BaSc2S3 [No. 164] | r²SCAN | plasma frequency: 4.03 eV | rms Fermi velocity: 5.44 ×10⁵ m/s | resistivity times mean free path: 18.2 ×10⁻¹⁶ Ω m² | lowest plasma frequency: 3.64 eV | highest plasma frequency: 4.21 eV | resistivity times mean free path along best axis: 16.4 ×10⁻¹⁶ Ω m²